{"compound": "CsAtCl2", "space_group": "R-3m", "method": "r2SCAN+rVV10", "average volume per atom [Å^3/atom]": 35.5}
{"compound": "Ni11Ge2Se4", "space_group": "P4mm", "method": "r2SCAN+rVV10", "average volume per atom [Å^3/atom]": 13.6}